Crystal  Space group  Case  experimental value  Functional  Remark  Result
Ge₂SeS  -  atomically thin sheet  -  r²SCAN  -  EA 3.29 eV
cadmium zinc sulfide (Cd₃ZnS₄)  #215  In(Cd) center, 1 out of 12  -  PET-MAD-S 1.6 (machine-learned potential)  -  ΔE_sub 0.48 eV
CdMgSe₂O₈  #12  -  -  HSE  -  calculated electronic band gap 4.15 eV
AlGa₂PAs₂  #44  -  -  PET-MAD-S 1.6 (machine-learned potential)  -  lowest ω_opt(Γ) (< 0 if imaginary) 78.85 cm⁻¹
beryllium zinc sulfide (BeZn₂S₃)  #156  In(Zn) center (site 2 of 2), 25% In doping  -  r2SCAN+D4  doubtful: the moment doesn't fit the electron count, so bands are partly filled on this k-mesh  cell spin magnetic moment 0.812 μB; maximum local spin moment 0.190 μB
calcium aluminum arsenide (CaAlAs)  #156  V(Al)× center, 27-atom host supercell, chemical potentials taken from the elemental phases  -  GGA-PBEsol  -  formation enthalpy 0.30 eV
Mg-Zr compound MgZr  #166  (112̄0)-oriented surface, 9.1 Å slab  -  optB88-vdW  -  work function Φ 3.55 eV
BiSbTe₃  -  As(Te) center (next to 2 Bi and 4 Sb) in a sheet, 8.33% As doping  -  GGA-PBE  doubtful: the moment doesn't fit the electron count, so bands are partly filled on this k-mesh  cell spin magnetic moment 0.774 μB; maximum local spin moment 0.109 μB
WNbS₂Te₂  #156  V(Te)× center (next to 3 Nb), 24-atom host supercell, chemical potentials taken from the elemental phases  -  rev-vdW-DF2  doubtful: it includes the strain energy of another functional's geometry  formation enthalpy 1.15 eV
(110)-oriented C49 HfSi₂ surface  #63  10.7 Å slab  -  PET-OMAD-S (machine-learned potential)  -  surface energy 1.98 J/m2
barium calcium lead oxide (BaCa₂PbO)  #123  -  -  MACE-MPA-0 (machine-learned potential)  -  E_f -1.47 eV per atom
Zr-Fe compound Zr₂Fe  #140  Mn(Fe) center, 1 out of 8  -  r²SCAN  -  average DOS within approximately ±0.4 eV of the Fermi level 1.011 states/eV per atom
Zn₃Cd₂S₄Se  #160  -  -  GGA-PBE  -  unit cell dimension a 4.019 Å; unit-cell parameter c 49.69 Å; calculated density 4.502 g cm⁻³; ⟨dNN⟩ 2.432 Å; shortest interatomic distance 2.350 Å
Co2NiSi6  I4/mmm  -  -  GGA-PBE  -  mean atomic volume 12.9 Å³/atom
SnSi5  P3m1  (11-20) surface, 8.0 Å film, hydrogen-capped  -  GGA-PBE  -  EA 3.51 eV
(100)-oriented monoclinic Y₂O₃ surface  -  18.2 Å slab  Y2O3 (Ia-3): electron affinity = 1.84 eV  HSE  -  EA 1.28 eV